First-principles data

With HSE06 hybrid DFT, we obtain for germanium substituting for silicon in alpha-quartz SiO2 (net spin moment: 0 μB for charge 0, 1 μB for charge -1) (remark: the same atoms are lower as another defect) a mass-weighted structural difference ΔQ = (Σ m_i ΔR_i²)^½ between charge states 0 and -1 of 5.44 amu^½ Å and a maximum atomic displacement between charge states 0 and -1 of 0.74 Å.